At the optB88-vdW//r²SCAN+rVV10 level, the reaction Ru(C6H6)(chd·H)* + H2 → RuH(C6H6)* + chd·H2 on Si(100)-(2×1), with one H on each dimer atom, carrying the product of Si-H* + Ru(C6H6)(chd) → Si-Ru(C6H6)(chd·H)* (slab cell with a surface area of 1.18 nm²) (remark: not checked against measurements; the gaseous product is hardly bound there) shows a reaction energy from the separated reactants to the adsorbed products of 0.27 eV.
At the transition-state theory on optB88-vdW//r²SCAN+rVV10 level, the reaction O-H* + Ru(dmpd)2 → O-Ru(dmpd)* + Hdmpd (Ru(dmpd)2 = bis(2,4-dimethylpentadienyl)ruthenium) on non-crystalline Al2O3 with 7.2 surface OH groups per square nanometer (2.22 nm² surface unit cell, gas-phase pressure of 10 Pa) (remark: not checked against measurements; one patch of a glass that a learned potential made; the slab has a lower form) shows a log10 k_des (k_des in s⁻¹) for the gaseous product at 250 °C of 12.4.
According to optB88-vdW//r²SCAN+rVV10, the reaction InCp → In* + C5H5* (InCp = (cyclopentadienyl)indium) at a full inhibitor layer of aniline (bound by aniline → C6H6N* + ½ H2; 2.6 per nm²), less one molecule per cell, on bare Mo(110) surface (slab cell with a surface area of 1.54 nm²) (remark: not checked against measurements) has a transition-state energy relative to the separated reactants of -1.09 eV, an activation barrier relative to the adsorbed state of 0.56 eV, a ΔE_TS = E_TS(with inhibitor) − E_TS(without inhibitor), best site on each surface of 1.14 eV and a reaction energy from the separated reactants to the adsorbed products of -1.52 eV.
At the rev-vdW-DF2//r²SCAN+rVV10 level, the reaction O-H* + Hf(NMe2)4 → O-Hf(NMe2)3* + HNMe2 (Hf(NMe2)4 = tetrakis(dimethylamido)hafnium) at a full inhibitor layer of phenylphosphonic acid (bound by PhPO3H2 + OH* → PC6H5O3* + H* + H2O; 3.3 per nm²) on non-crystalline HfO2 with 6.7 surface OH groups per square nanometer (slab cell with a surface area of 1.19 nm²) (remark: not checked against measurements; a surface atom is drawn up, over an unknown barrier; one patch of a glass that a learned potential made) shows a reaction energy from the separated reactants to the adsorbed products of 1.11 eV and an energy of the separated products relative to the separated reactants of 0.52 eV.
At the ωB97M-V//r²SCAN+rVV10 level, the reaction O-H* + Ru(EtCp)(NC4H4) → O-Ru(EtCp)* + pyrrole (Ru(EtCp)(NC4H4) = (ethylcyclopentadienyl)(pyrrolyl)ruthenium) at a full inhibitor layer of (dimethylamino)trimethylsilane (bound by SiMe3(NMe2) + H* → SiC3H9* + C2H7N; 2.8 per nm²), less one molecule per cell, on non-crystalline SiO2 with 4.1 surface OH groups per square nanometer (slab cell with a surface area of 1.45 nm²) (remark: not checked against measurements; from a constrained structure, not a true saddle; one patch of a glass that a learned potential made; the slab has a lower form; the top may be a constrained point on the way into the layer) shows a transition-state energy relative to the separated reactants of 0.38 eV, an activation barrier relative to the adsorbed state of 1.22 eV and a ΔE_TS = E_TS(with inhibitor) − E_TS(without inhibitor), best site on each surface of 0.71 eV.
At the transition-state theory on optB88-vdW//r²SCAN+rVV10 level, the reaction Ru(cymene)(chd) → Ru(cymene)* + chd* (Ru(cymene)(chd) = (1,3-cyclohexadiene)(p-cymene)ruthenium) at a full inhibitor layer of bis(dimethylamino)dimethylsilane (bound by SiMe2(NMe2)2 → SiC4H12N* + C2H6N*; 1.1 per nm²) on TiN (100), bare (1.78 nm² surface unit cell, gas-phase pressure of 10 Pa) (remark: not checked against measurements; a by-product's leaving isn't counted; a spectator ligand has slipped on or left its metal; an unconfirmed saddle; other bonds change too; the product can fall back, so it assumes a further step that takes 1 s; with estimated vibrations) shows a lg(r_net / s⁻¹) per site, competing pathways excluded, T = 150 °C of -17.2, a lg(r_net / s⁻¹) per site, competing pathways excluded, T = 250 °C of -14.4 and a lg(r_net / s⁻¹) per site, competing pathways excluded, T = 350 °C of -13.3.
At the optB88-vdW//r²SCAN+rVV10 level, the reaction MoCl5 → MoCl4* + Cl* at a full inhibitor layer of butanethiol (bound by BuSH → C4H9S* + ½ H2; 5.4 per nm²), less one molecule per cell, on bare Pt(111) (1.67 nm² cell) (remark: not checked against measurements; the inhibitors move aside, over an unknown barrier) shows a reaction energy from the separated reactants to the adsorbed products of -1.58 eV.
At the optB88-vdW//r²SCAN+rVV10 level, the reaction MoO2Cl2 → MoOCl2* + O* at a full inhibitor layer of butanal (bound by butanal → C4H7O* + ½ H2; 3.8 per nm²) on bare Ru(0001) surface (slab cell with a surface area of 1.57 nm²) (remark: not checked against measurements; a higher saddle may lie on the way; an unconfirmed saddle; the inhibitors move aside, over an unknown barrier) shows a transition-state energy relative to the separated reactants of -1.22 eV, an activation barrier relative to the adsorbed state of 0.27 eV and a ΔE_TS = E_TS(with inhibitor) − E_TS(without inhibitor), best site on each surface of 1.25 eV.
At the HSE06-D3(BJ)//r²SCAN+rVV10 level, the reaction [C6H6N]* + Ru(EtCp)2 → EtCp* + [C6H6N]Ru(EtCp) (Ru(EtCp)2 = bis(ethylcyclopentadienyl)ruthenium) at a full inhibitor layer of aniline (bound by aniline + OH* → C6H6N* + H2O; 3.3 per nm²) on hydroxyl-covered hexagonal La2O3(0001) (OH coverage 10.0 nm⁻²) (slab cell with a surface area of 1.20 nm²) (remark: not checked against measurements; from a constrained structure, not a true saddle; the slab has a lower form; the surface has many forms, and lower ones may exist) shows a transition-state energy relative to the separated reactants of 5.15 eV and an activation barrier relative to the adsorbed state of 6.02 eV.
According to transition-state theory on rev-vdW-DF2//r²SCAN+rVV10, the reaction MoO2(acac)2 → C10H13MoO6* + H* (by C-H scission, on the surface's metal atoms; MoO2(acac)2 = bis(acetylacetonato)dioxomolybdenum) on bare cubic TaN(100), distorted (1.54 nm² cell, gas at 10 Pa) (remark: this method missed its lab check on sticking probabilities; a structure isn't fully relaxed; assumes that the H is carried off; crowded by its periodic images; its electronic state is in doubt; other bonds change too; the adsorbed molecule has a nearly broken bond; the ideal slab's distortion is peculiar to this cell) has a lg(r_net / s⁻¹) per site, competing pathways excluded, T = 150 °C of 4.2, a lg(r_net / s⁻¹) per site, competing pathways excluded, T = 250 °C of 4.1, a lg(r_net / s⁻¹) per site, competing pathways excluded, T = 350 °C of 4.1 and a lg(r_net / s⁻¹) per site, competing pathways excluded, T = 450 °C of 4.0.
At the optB88-vdW//r²SCAN+rVV10 level, the reaction Mo(PhEt)2 → Mo(PhEt)* + PhEt (Mo(PhEt)2 = bis(ethylbenzene)molybdenum) on β-phase Si3N4(0001) covered by 6.0 OH and 6.0 NH per nm² (slab cell with a surface area of 1.50 nm²) (remark: r2SCAN+rVV10 missed its lab check on barriers; a higher saddle may lie on the way; a lower path may exist; the slab has a lower form) shows an activation barrier relative to the adsorbed state of 2.21 eV and a transition-state energy relative to the separated reactants of 1.11 eV.
At the transition-state theory on rev-vdW-DF2//r²SCAN+rVV10 level, the reaction Ru(acac)3 → C15H20O6Ru* + H* (by C-H scission; Ru(acac)3 = tris(acetylacetonato)ruthenium) on bare W(110) (1.48 nm² cell, gas at 10 Pa) (remark: this method missed its lab check on sticking probabilities; a lower path may exist; assumes that the H is carried off; crowded by its periodic images; the adsorbed molecule has a nearly broken bond) shows a lg(r_net / s⁻¹) per site, competing pathways excluded, T = 150 °C of -7.6, a lg(r_net / s⁻¹) per site, competing pathways excluded, T = 250 °C of -3.4, a lg(r_net / s⁻¹) per site, competing pathways excluded, T = 350 °C of -0.5 and a lg(r_net / s⁻¹) per site, competing pathways excluded, T = 450 °C of 1.6.
According to transition-state theory on r²SCAN+rVV10, the reaction Ge-H* + Ru(EtCp)2 → Ge-Ru(EtCp)* + EtCpH (Ru(EtCp)2 = bis(ethylcyclopentadienyl)ruthenium) on Si0.5Ge0.5(100)-(2×1) with the dangling bond of each dimer atom saturated by one H (1.22 nm² surface unit cell, gas-phase pressure of 10 Pa) (remark: this method missed its lab check on sticking probabilities; one random arrangement of the alloy) has a k_B T² d ln k/dT for the reaction from the adsorbed state at 250 °C of 1.89 eV, a log10 of the first-order pre-exponential factor for reaction of the adsorbed species in s⁻¹ at 250 °C of 12.7, a log10 of the surface reaction rate constant relative to the adsorbed state, k in s⁻¹, T = 250 °C of -5.5, a log10(k_rev/s⁻¹) at 250 °C of 6.9 and a log10 of the reactive uptake coefficient at 250 °C of -17.6.
According to r²SCAN+rVV10, the reaction Ru(dmbd)(CO)3 → Ru(dmbd)(CO)2* + CO (Ru(dmbd)(CO)3 = tricarbonyl(2,3-dimethylbutadiene)ruthenium) on rutile SnO2(110) bearing 4.7 on-top (terminal) OH and 4.7 bridging OH per square nanometre (slab cell with a surface area of 1.29 nm²) (remark: sensitive to the slab's thickness) has a net Bader charge of the reacting O atom at the TS of -1.24 e, a net Bader charge of the reacting Ru atom at the TS of 0.92 e and a net Bader charge of the reacting C atom at the TS of 1.12 e.
At the r²SCAN+rVV10 level, (cyclopentadienyl)trimethoxohafnium adsorbed on a full inhibitor layer of acetic acid (bound by AcOH → C2H3O2* + ½ H2; 6.7 per nm²) on bare Cu(111) surface (slab cell with a surface area of 1.48 nm²) (remark: not checked against measurements) shows an adsorption energy of the intact molecule, negative when bound of -0.50 eV.
According to transition-state theory on r²SCAN+rVV10, tetrakis(dimethylamido)hafnium adsorbed on a full inhibitor layer of 3-hexyne (bound by hexyne + H* → C6H11*; 2.8 per nm²), less one molecule per cell, on wurtzite CoO(0001) with 5.7 bridging OH per nm² (a model of cobalt's native oxide) (1.40 nm² cell) (remark: not checked against measurements; it binds more strongly between the inhibitors; rates may be too high at low temperature; with estimated vibrations) has an Arrhenius desorption activation energy of the intact molecule at 250 °C of 0.83 eV, a log10 of the prefactor of molecular desorption in s⁻¹ at 250 °C of 19.1, a log10(k_des/s⁻¹) for molecular desorption at 150 °C of 9.1, a log10(k_des/s⁻¹) for molecular desorption at 250 °C of 11.1 and a log10(k_des/s⁻¹) for molecular desorption at 350 °C of 12.3.
At the r²SCAN+rVV10 level, TiCl4 adsorbed on a full inhibitor layer of acetylacetone (enol) (bound by Hacac + OH* → C5H7O2* + H2O; 2.0 per nm²), less one molecule per cell, on non-crystalline TiO2 with 4.1 surface OH groups per square nanometer (slab cell with a surface area of 1.46 nm²) (remark: not checked against measurements; a better pose may have been missed; one patch of a glass that a learned potential made) shows an adsorption energy of the intact molecule, negative when bound of -0.95 eV.
At the HSE06-D3(BJ)//r²SCAN+rVV10 level, H2 adsorbed on a-Ta2O5:OH (4.7 per nm²) with O-Mo(C6H6)(C6H6·H)* from the O-H* + Mo(C6H6)2 step (slab cell with a surface area of 1.27 nm²) (remark: not checked against measurements; one patch of a glass that a learned potential made; the slab has a lower form) shows an adsorption energy of the intact molecule, negative when bound of -0.10 eV.
At the transition-state theory on r²SCAN+rVV10 level, the reaction C5H13O3Si* + H2 → C5H14O3Si + H* at a full inhibitor layer of trimethoxy(propyl)silane (bound by Si(nPr)(OMe)3 + H* → SiC5H13O2* + CH4O; 2.0 per nm²) on amorphous WO3 with an OH density of 4.1 nm⁻², as a model of native W oxide (1.46 nm² surface unit cell, gas-phase pressure of 10 Pa) (remark: this method missed its lab check on layers' densities and losses; one patch of a glass that a learned potential made; the adsorbed and transition states count from slightly different forms of the surface; the reference surface relaxed to a lower form) shows a lg(r_net / s⁻¹) per site, competing pathways excluded, T = 150 °C of -22.4, a lg(r_net / s⁻¹) per site, competing pathways excluded, T = 250 °C of -17.6, a lg(r_net / s⁻¹) per site, competing pathways excluded, T = 350 °C of -14.4 and a lg(r_net / s⁻¹) per site, competing pathways excluded, T = 450 °C of -12.1.
According to transition-state theory on optB88-vdW//r²SCAN+rVV10, the reaction O-H* + Ru(tmm)(CO)3 → O-Ru(CO)3(tmm·H)* (Ru(tmm)(CO)3 = tricarbonyl(trimethylenemethane)ruthenium) at a full inhibitor layer of pyridine (bound by pyridine → C5H4N* + H*; 2.0 per nm²) on amorphous MoO3 with 4.1 OH per nm² (a model of molybdenum's native oxide) (1.46 nm² cell, gas at 10 Pa) (remark: not checked against measurements; a structure isn't fully relaxed; from a constrained structure, not a true saddle; its electronic state is in doubt; one patch of a glass that a learned potential made; with estimated vibrations) has a log10(k_rev/s⁻¹) at 250 °C of 4.7.
According to r²SCAN+rVV10, the reaction [C4H9S]* + HfCl4 → Cl* + [C4H9S]HfCl3 at a full inhibitor layer of butanethiol (bound by BuSH → C4H9S* + ½ H2; 5.7 per nm²), less one molecule per cell, on bare Ir(111) surface (slab cell with a surface area of 1.59 nm²) (remark: not checked against measurements; from a constrained structure, not a true saddle; the top may be a constrained point on the way into the layer) has a transition-state energy relative to the separated reactants of 0.49 eV.
At the transition-state theory on HSE06-D3(BJ)//r²SCAN+rVV10 level, the reaction O-H* + RuO4 → O-RuO3(OH)* on non-crystalline InGaZnO4 with 6.9 surface OH groups per square nanometer (1.16 nm² surface unit cell, gas-phase pressure of 10 Pa) (remark: r2SCAN+rVV10 missed its lab check on sticking probabilities; its electronic state is in doubt; one patch of a glass that a learned potential made; the product can fall back, so it assumes a further step that takes 1 s; the slab has a lower form; with estimated vibrations) shows a lg(r_net / s⁻¹) per site, competing pathways excluded, T = 150 °C of -17.7, a lg(r_net / s⁻¹) per site, competing pathways excluded, T = 250 °C of -16.7, a lg(r_net / s⁻¹) per site, competing pathways excluded, T = 350 °C of -16.1 and a lg(r_net / s⁻¹) per site, competing pathways excluded, T = 450 °C of -15.6.